DFT results

formula & symmetry & functional & C33 [GPa] & C44 [GPa] & Poisson's ratio (Hill) & polycrystalline P-wave velocity [km s⁻¹] & polycrystalline transverse sound velocity [km s⁻¹] & Debye temperature from elastic wave velocities [K] \\
\hline
KC & I4_1/acd, #142 & PBEsol & 38.52 & 6.87 & 0.322 & 4.458 & 2.283 & 259.5 \\